1. Ba2SrTi3O9 (P4mm, tetragonal), neutral V_O (site 3 of 6), 30-atom cell, from the pure elements: LAK (remark: doubtful: it includes the strain energy of another functional's geometry) ΔEf 6.4 eV
2. ordered ZnS0.2Se0.8 (Cm, monoclinic), neutral V_Zn (site 5 of 5), 30-atom cell, from the pure elements: SevenNet-0 (machine-learned potential) ΔEf 2.6 eV